Relaxed structures from a DFT study of Fe on Zn's site at the Se core of the 30° Shockley partial in ZnSe (F-43m)

They can include metastable forms and reference structures, such as a clean host or a free molecule. Learned potentials proposed many of the starting structures, and made any amorphous part.

The defect in the dipole's cell (FeSe288Zn287, net moment 4 μB), relaxed in r2SCAN with forces of up to 0.16 eV/Å left:
576
Lattice="21.4935 -19.6491 0.9503 20.2659 19.6491 -1.1305 0 0 16.0278" pbc="T T T"
Se 11.007 9.377 -0.541
Zn 27.241 10.265 -0.522
Se 27.239 12.691 -0.484
Se 15.693 6.113 -0.381
Zn 24.957 6.979 -0.412
Se 17.989 9.385 -0.379
Se 24.94 9.416 -0.43
Zn 13.33 10.178 -0.441
Zn 20.302 10.21 -0.376
Se 13.355 12.655 -0.437
Se 20.314 12.663 -0.355
Zn 15.686 13.459 -0.365
Zn 22.631 13.5 -0.387
Zn 22.724 3.688 -0.267
Se 22.666 6.133 -0.35
Zn 18.002 6.927 -0.346
Se 22.665 15.947 -0.318
Zn 18.074 16.757 -0.271
Se 25.25 -0.425 -0.067
Zn 20.612 0.408 -0.082
Zn 27.492 0.465 -0.092
Zn 13.69 0.403 -0.02
Se 16.165 -3.69 0.149
Se 23.121 -3.683 0.096
Zn 18.451 -2.865 0.087
Zn 25.428 -2.884 0.123
Se 27.865 -6.952 0.249
Se 30.204 -3.631 0.232
Se 13.92 -6.966 0.33
Zn 30.186 -6.137 0.323
Zn 11.546 -2.854 0.29
Zn 9.293 -6.141 0.541
Se 9.274 -3.727 0.613
Zn 32.555 -2.919 0.572
Se 37.229 -3.724 0.659
Zn 4.724 -2.852 0.747
Se 39.685 -0.429 0.805
Se 4.803 -0.403 0.855
Se 32.767 -0.42 0.852
Zn 37.41 0.413 0.855
Zn 9.367 0.279 1.04
Zn 2.539 0.427 0.952
Se 37.579 2.862 1.058
Zn 5.119 3.674 1.194
Zn 33.082 3.796 1.201
Se 33.066 6.21 1.27
Zn 30.742 0.67 1.402
Se 9.802 2.753 1.362
Zn 7.519 6.891 1.397
Se 30.754 3.034 1.451
Se 12.171 6.034 1.518
Zn 28.412 7.035 1.458
Se 28.409 9.456 1.469
Zn 26.086 13.513 1.533
Fe 12.162 3.525 1.611
Se 26.133 6.161 1.588
Zn 14.481 6.885 1.609
Se 14.494 9.361 1.57
Se 21.467 9.395 1.625
Zn 16.814 10.181 1.621
Zn 23.773 10.231 1.58
Se 16.838 12.647 1.638
Se 23.774 12.671 1.607
Se 16.955 2.849 1.726
Se 23.9 2.858 1.745
Zn 19.25 3.668 1.747
Zn 26.16 3.727 1.662
Se 19.187 6.122 1.664
Zn 21.488 6.947 1.653
Zn 19.162 13.475 1.654
Se 19.209 15.932 1.724
Zn 21.538 16.776 1.699
Se 21.789 -0.42 1.937
Se 28.71 -0.41 1.937
Zn 17.148 0.399 1.919
Zn 24.066 0.414 1.918
Se 14.882 -0.424 1.978
Se 24.248 -16.767 2.106
Zn 19.64 -15.946 2.133
Se 19.631 -3.683 2.099
Se 26.641 -3.678 2.147
Zn 14.974 -2.867 2.141
Zn 21.929 -2.872 2.086
Se 19.701 -13.495 2.207
Se 26.659 -13.505 2.223
Zn 22.027 -12.674 2.189
Se 22.042 -10.216 2.211
Zn 17.416 -9.389 2.249
Zn 24.365 -9.411 2.227
Se 17.386 -6.947 2.23
Se 24.356 -6.946 2.192
Zn 26.676 -6.154 2.236
Zn 19.69 -6.132 2.181
Zn 28.962 -2.899 2.192
Zn 15.124 -12.641 2.292
Se 29.019 -10.265 2.315
Se 15.105 -10.211 2.328
Se 31.353 -6.958 2.347
Zn 12.75 -6.132 2.335
Se 12.704 -3.714 2.286
Zn 31.338 -9.451 2.399
Zn 10.46 -9.383 2.48
Se 10.447 -6.963 2.528
Zn 33.688 -6.187 2.512
Se 33.733 -3.703 2.578
Zn 8.134 -2.824 2.628
Se 5.828 -3.709 2.734
Zn 36.087 -2.907 2.666
Se 36.231 -0.438 2.844
Zn 40.856 0.417 2.818
Se 1.375 -0.414 2.946
Zn 6.014 0.365 2.866
Zn 33.989 0.461 2.878
Se 8.223 -0.465 2.98
Zn 36.476 3.716 3.074
Se 6.254 2.839 3.198
Se 34.149 2.887 3.183
Zn 31.911 7.028 3.291
Zn 8.654 3.497 3.378
Se 8.673 6.029 3.402
Se 29.591 6.236 3.448
Zn 29.554 3.829 3.471
Zn 10.991 6.863 3.508
Se 11.005 9.358 3.462
Zn 27.24 10.264 3.485
Se 27.238 12.689 3.522
Se 13.439 2.785 3.646
Se 15.686 6.099 3.623
Zn 24.956 6.978 3.596
Se 17.987 9.38 3.628
Se 24.939 9.415 3.577
Zn 13.327 10.171 3.564
Zn 20.3 10.207 3.63
Se 13.353 12.65 3.569
Zn 15.684 13.456 3.641
Zn 22.631 13.499 3.621
Se 27.336 2.889 3.671
Zn 15.732 3.632 3.708
Zn 22.724 3.687 3.741
Se 22.666 6.133 3.658
Zn 17.995 6.92 3.659
Se 20.313 12.661 3.652
Se 22.665 15.946 3.691
Zn 18.073 16.757 3.735
Se 20.441 2.854 3.764
Se 11.448 -0.509 3.863
Se 18.328 -0.418 3.941
Se 25.25 -0.426 3.94
Zn 20.608 0.406 3.925
Zn 27.492 0.465 3.915
Zn 13.661 0.319 3.996
Se 20.766 -16.778 4.128
Zn 23.104 -15.95 4.112
Se 23.122 -3.684 4.103
Zn 18.445 -2.865 4.093
Zn 25.429 -2.885 4.13
Se 23.171 -13.49 4.189
Zn 18.566 -12.665 4.219
Zn 25.506 -12.687 4.221
Se 18.568 -10.218 4.247
Se 25.528 -10.218 4.235
Zn 20.884 -9.401 4.215
Se 20.863 -6.948 4.187
Zn 16.212 -6.125 4.234
Zn 23.175 -6.143 4.188
Se 16.156 -3.686 4.153
Se 30.204 -3.63 4.239
Se 16.246 -13.492 4.283
Zn 13.943 -9.388 4.339
Zn 27.859 -9.429 4.3
Se 13.915 -6.96 4.332
Se 27.864 -6.945 4.255
Zn 30.187 -6.136 4.331
Zn 11.563 -2.842 4.329
Se 11.628 -10.199 4.466
Zn 9.288 -6.13 4.552
Se 9.272 -3.723 4.612
Zn 32.555 -2.918 4.579
Se 37.228 -3.725 4.665
Zn 4.724 -2.853 4.758
Se 39.685 -0.43 4.81
Se 4.802 -0.405 4.878
Se 32.767 -0.42 4.86
Zn 37.41 0.413 4.861
Zn 2.538 0.426 4.963
Se 37.58 2.862 5.065
Zn 5.107 3.678 5.187
Zn 33.082 3.796 5.208
Se 33.066 6.211 5.277
Zn 30.742 0.67 5.41
Se 9.898 2.768 5.437
Zn 7.514 6.905 5.371
Se 30.753 3.034 5.458
Se 12.185 6.083 5.535
Zn 28.412 7.033 5.465
Se 28.408 9.454 5.476
Zn 26.093 13.519 5.538
Zn 12.21 3.598 5.595
Se 26.133 6.16 5.595
Zn 14.499 6.898 5.614
Se 14.499 9.371 5.577
Se 21.468 9.397 5.632
Zn 16.818 10.186 5.628
Zn 23.775 10.235 5.587
Se 16.839 12.65 5.645
Se 23.779 12.677 5.615
Se 16.954 2.848 5.733
Zn 26.161 3.726 5.669
Se 19.185 6.122 5.671
Zn 21.487 6.948 5.659
Zn 19.162 13.476 5.66
Se 19.207 15.933 5.73
Zn 21.535 16.777 5.706
Zn 10.274 0.281 5.768
Se 23.901 2.857 5.752
Zn 19.249 3.669 5.753
Se 21.789 -0.42 5.943
Se 28.71 -0.41 5.945
Zn 17.151 0.399 5.933
Zn 24.066 0.414 5.924
Se 14.889 -0.436 6.002
Se 24.241 -16.768 6.114
Zn 19.641 -15.946 6.14
Se 19.63 -3.683 6.104
Zn 21.928 -2.872 6.092
Se 19.702 -13.495 6.215
Se 26.657 -13.502 6.224
Zn 22.028 -12.674 6.197
Se 22.043 -10.216 6.219
Zn 24.366 -9.412 6.235
Se 17.385 -6.948 6.234
Se 24.356 -6.947 6.2
Zn 26.676 -6.156 6.246
Zn 19.689 -6.132 6.187
Se 26.64 -3.679 6.155
Zn 14.985 -2.874 6.162
Zn 28.961 -2.899 6.199
Zn 15.123 -12.64 6.298
Se 29.018 -10.258 6.312
Se 15.103 -10.21 6.333
Zn 17.415 -9.389 6.255
Zn 12.753 -6.149 6.35
Se 12.717 -3.731 6.305
Zn 31.342 -9.457 6.401
Se 31.354 -6.962 6.352
Zn 10.46 -9.389 6.487
Se 10.447 -6.969 6.532
Zn 33.689 -6.188 6.518
Se 33.733 -3.704 6.584
Zn 8.165 -2.855 6.646
Se 5.843 -3.698 6.742
Zn 36.087 -2.907 6.672
Zn 40.851 0.418 6.825
Se 8.213 -0.436 6.904
Se 36.232 -0.439 6.851
Zn 5.981 0.442 6.873
Zn 33.99 0.461 6.885
Se 1.367 -0.414 6.954
Zn 36.476 3.717 7.08
Se 6.273 2.884 7.193
Se 34.149 2.887 7.19
Zn 31.911 7.028 7.299
Zn 8.672 3.619 7.368
Se 8.665 6.101 7.398
Zn 29.554 3.829 7.478
Se 29.591 6.235 7.455
Zn 11 6.881 7.525
Se 11.008 9.372 7.473
Zn 27.24 10.264 7.492
Se 27.238 12.69 7.529
Se 13.446 2.827 7.646
Se 15.69 6.111 7.634
Zn 24.957 6.978 7.602
Se 17.988 9.384 7.635
Se 24.939 9.415 7.584
Zn 13.33 10.176 7.573
Zn 20.301 10.209 7.638
Se 13.355 12.654 7.577
Zn 15.686 13.458 7.649
Zn 22.631 13.5 7.627
Se 27.336 2.889 7.678
Zn 15.747 3.648 7.718
Zn 22.724 3.688 7.747
Se 22.666 6.133 7.664
Zn 18 6.925 7.668
Se 20.313 12.662 7.659
Se 22.665 15.947 7.695
Zn 18.074 16.757 7.743
Se 20.441 2.854 7.77
Se 11.452 -0.464 7.94
Se 18.336 -0.42 7.949
Se 25.249 -0.425 7.947
Zn 20.613 0.407 7.933
Zn 27.492 0.465 7.922
Zn 13.694 0.387 7.99
Se 20.766 -16.777 8.136
Zn 23.105 -15.949 8.123
Se 23.12 -3.684 8.11
Zn 18.451 -2.867 8.101
Zn 25.427 -2.884 8.137
Se 23.174 -13.49 8.197
Zn 18.565 -12.664 8.226
Zn 25.512 -12.691 8.229
Se 25.53 -10.221 8.243
Zn 20.883 -9.401 8.222
Se 20.862 -6.947 8.194
Zn 16.216 -6.132 8.242
Zn 23.174 -6.143 8.195
Se 16.166 -3.694 8.166
Se 30.204 -3.632 8.245
Se 16.245 -13.491 8.289
Se 18.567 -10.216 8.254
Zn 13.944 -9.394 8.348
Zn 27.864 -9.439 8.311
Se 13.92 -6.968 8.345
Se 27.865 -6.952 8.262
Zn 30.187 -6.139 8.336
Zn 11.546 -2.864 8.303
Se 11.627 -10.2 8.475
Zn 9.292 -6.145 8.555
Se 9.273 -3.731 8.627
Zn 32.555 -2.919 8.586
Se 37.229 -3.724 8.673
Zn 4.724 -2.851 8.761
Se 39.685 -0.43 8.818
Se 4.803 -0.402 8.868
Se 32.767 -0.421 8.866
Zn 37.41 0.413 8.869
Zn 2.539 0.428 8.965
Zn 9.389 0.278 9.062
Se 37.579 2.862 9.071
Zn 5.122 3.674 9.206
Zn 33.082 3.796 9.215
Se 33.066 6.21 9.284
Zn 30.742 0.67 9.416
Se 9.816 2.76 9.379
Zn 7.519 6.892 9.41
Se 30.754 3.034 9.465
Se 12.165 6.044 9.545
Zn 28.412 7.035 9.472
Se 28.409 9.456 9.483
Zn 26.086 13.513 9.547
Zn 12.17 3.534 9.606
Se 26.133 6.161 9.602
Zn 14.478 6.881 9.624
Se 14.493 9.359 9.584
Se 21.467 9.396 9.639
Zn 16.812 10.18 9.636
Zn 23.773 10.231 9.594
Se 23.774 12.671 9.621
Se 16.958 2.849 9.74
Zn 26.161 3.727 9.676
Se 19.187 6.122 9.678
Zn 21.489 6.947 9.666
Se 16.838 12.646 9.652
Zn 19.161 13.474 9.668
Se 19.209 15.932 9.737
Zn 21.538 16.776 9.713
Se 23.901 2.857 9.759
Zn 19.252 3.669 9.761
Zn 17.148 0.399 9.934
Zn 24.066 0.414 9.933
Se 14.883 -0.427 9.994
Se 21.79 -0.42 9.952
Se 28.71 -0.41 9.951
Se 24.25 -16.767 10.12
Zn 19.639 -15.946 10.147
Se 19.632 -3.683 10.114
Zn 21.929 -2.872 10.101
Se 19.701 -13.494 10.221
Se 26.659 -13.505 10.237
Zn 22.027 -12.673 10.202
Se 22.042 -10.216 10.225
Zn 24.365 -9.411 10.24
Se 17.385 -6.947 10.246
Se 24.356 -6.946 10.206
Zn 26.676 -6.155 10.25
Zn 19.69 -6.132 10.195
Se 26.641 -3.678 10.161
Zn 14.974 -2.869 10.157
Zn 28.962 -2.899 10.205
Zn 15.124 -12.641 10.306
Se 29.019 -10.265 10.329
Se 15.105 -10.211 10.342
Zn 17.415 -9.388 10.264
Zn 12.75 -6.134 10.349
Se 12.705 -3.716 10.301
Zn 31.338 -9.45 10.411
Se 31.353 -6.958 10.36
Zn 10.46 -9.384 10.494
Se 10.447 -6.964 10.542
Zn 33.688 -6.187 10.525
Se 33.733 -3.703 10.592
Zn 8.133 -2.824 10.641
Se 5.828 -3.709 10.748
Zn 36.087 -2.907 10.679
Zn 40.855 0.417 10.831
Se 36.231 -0.438 10.858
Zn 6.014 0.367 10.878
Zn 33.989 0.461 10.892
Se 8.223 -0.465 10.991
Se 1.374 -0.414 10.959
Zn 36.476 3.716 11.087
Se 6.261 2.84 11.209
Se 34.149 2.887 11.197
Zn 31.911 7.029 11.305
Zn 8.663 3.5 11.396
Se 8.671 6.031 11.418
Zn 29.554 3.829 11.485
Se 29.591 6.236 11.462
Zn 10.986 6.872 11.525
Se 11.003 9.366 11.477
Zn 27.24 10.264 11.499
Se 27.238 12.689 11.536
Se 13.434 2.8 11.647
Se 15.688 6.105 11.638
Zn 24.957 6.978 11.609
Se 17.987 9.382 11.641
Se 24.939 9.415 11.591
Zn 13.326 10.172 11.578
Zn 20.301 10.208 11.644
Se 13.353 12.651 11.583
Zn 22.631 13.499 11.634
Se 27.336 2.889 11.685
Zn 15.726 3.639 11.715
Se 22.666 6.133 11.672
Zn 17.998 6.922 11.673
Se 20.313 12.662 11.666
Zn 15.684 13.457 11.655
Se 22.664 15.946 11.705
Zn 18.073 16.757 11.749
Se 20.442 2.854 11.777
Zn 22.725 3.688 11.754
Se 11.443 -0.509 11.875
Zn 20.607 0.407 11.939
Zn 27.493 0.465 11.929
Se 18.328 -0.417 11.956
Se 25.251 -0.426 11.954
Zn 13.651 0.327 11.999
Se 20.766 -16.778 12.141
Zn 23.105 -15.95 12.125
Se 23.122 -3.684 12.117
Zn 18.445 -2.865 12.108
Zn 25.429 -2.885 12.144
Se 23.171 -13.49 12.202
Zn 18.566 -12.665 12.233
Zn 25.506 -12.687 12.234
Se 25.528 -10.218 12.249
Zn 20.884 -9.401 12.229
Se 20.864 -6.948 12.201
Zn 16.212 -6.122 12.25
Zn 23.175 -6.143 12.202
Se 16.155 -3.682 12.171
Se 16.246 -13.492 12.297
Se 18.568 -10.218 12.261
Zn 27.86 -9.428 12.314
Se 13.915 -6.959 12.348
Se 27.864 -6.945 12.268
Zn 30.187 -6.135 12.344
Se 30.204 -3.629 12.252
Zn 11.563 -2.842 12.342
Zn 13.943 -9.387 12.354
Se 11.628 -10.199 12.481
Zn 9.288 -6.13 12.565
Se 9.272 -3.723 12.624
Zn 32.555 -2.918 12.593
Se 37.229 -3.725 12.679
Zn 4.724 -2.853 12.772
Se 39.685 -0.43 12.824
Se 4.801 -0.404 12.889
Se 32.767 -0.42 12.874
Zn 37.41 0.414 12.875
Zn 2.537 0.426 12.976
Se 37.58 2.862 13.079
Zn 5.108 3.678 13.196
Zn 33.082 3.797 13.222
Se 33.066 6.211 13.291
Zn 30.742 0.67 13.424
Zn 7.512 6.905 13.387
Se 9.898 2.768 13.453
Se 30.753 3.035 13.472
Se 12.183 6.091 13.55
Zn 28.412 7.034 13.479
Se 28.409 9.455 13.49
Zn 12.205 3.609 13.599
Se 26.133 6.16 13.609
Zn 14.5 6.901 13.629
Se 14.499 9.374 13.591
Se 21.468 9.398 13.646
Zn 16.818 10.187 13.642
Zn 23.775 10.235 13.601
Se 23.779 12.677 13.629
Zn 26.093 13.518 13.552
Se 16.955 2.851 13.74
Zn 26.161 3.727 13.683
Se 19.187 6.124 13.684
Zn 21.488 6.949 13.673
Se 16.84 12.651 13.659
Zn 19.163 13.477 13.674
Se 19.207 15.933 13.744
Zn 21.535 16.777 13.72
Zn 10.279 0.281 13.786
Se 23.901 2.857 13.767
Zn 19.25 3.67 13.765
Zn 17.148 0.403 13.946
Zn 24.066 0.414 13.938
Se 14.88 -0.419 14.015
Se 21.789 -0.42 13.957
Se 28.71 -0.41 13.959
Se 24.242 -16.768 14.126
Se 19.631 -3.683 14.118
Zn 21.929 -2.872 14.106
Zn 19.641 -15.946 14.153
Se 19.702 -13.495 14.229
Se 26.655 -13.502 14.238
Zn 22.028 -12.674 14.211
Se 22.043 -10.216 14.233
Zn 24.366 -9.412 14.249
Se 17.385 -6.947 14.248
Se 24.356 -6.947 14.214
Zn 19.69 -6.132 14.201
Se 26.641 -3.678 14.17
Zn 14.98 -2.861 14.177
Zn 28.962 -2.899 14.213
Zn 15.123 -12.639 14.312
Se 29.017 -10.257 14.327
Se 15.104 -10.209 14.347
Zn 17.415 -9.388 14.269
Zn 26.676 -6.156 14.26
Se 12.715 -3.726 14.32
Zn 31.339 -9.451 14.416
Se 31.353 -6.958 14.367
Zn 12.753 -6.145 14.364
Zn 10.461 -9.387 14.501
Se 10.448 -6.967 14.546
Zn 33.689 -6.187 14.532
Se 33.733 -3.703 14.598
Zn 8.164 -2.858 14.659
Zn 36.088 -2.907 14.686
Se 5.843 -3.698 14.756
Zn 40.851 0.418 14.839
Se 8.21 -0.438 14.91
Se 36.232 -0.438 14.865
Zn 5.978 0.44 14.886
Zn 33.99 0.461 14.899
Se 1.368 -0.414 14.967
Zn 36.476 3.717 15.094
Se 6.267 2.883 15.206
Se 34.149 2.887 15.204
Zn 31.911 7.029 15.313
Zn 8.661 3.618 15.377
Se 8.665 6.1 15.412
Zn 29.554 3.829 15.492
Se 29.591 6.236 15.469
Zn 10.999 6.888 15.539
Se 13.443 2.854 15.658
Se 27.336 2.889 15.692
Zn 15.754 3.65 15.724
Se 20.44 2.855 15.784
Se 11.449 -0.452 15.96
Se 18.334 -0.418 15.961
Se 20.766 -16.777 16.149
Zn 23.105 -15.949 16.135
Se 23.173 -13.49 16.211
Zn 18.566 -12.664 16.24
Zn 25.511 -12.691 16.244
Zn 20.883 -9.401 16.236
Se 20.862 -6.947 16.208
Zn 23.174 -6.143 16.209
Se 16.246 -13.491 16.303
Se 18.567 -10.217 16.267
Se 25.53 -10.221 16.258
Zn 27.863 -9.439 16.326
Zn 16.216 -6.129 16.255
Zn 13.944 -9.393 16.362
Se 11.627 -10.199 16.489
